r2SCAN gives Na5YO4 in Immm a lattice thermal conductivity in its best direction at 300 K by the Boltzmann equation in r2SCAN of 6.99 W/(m K).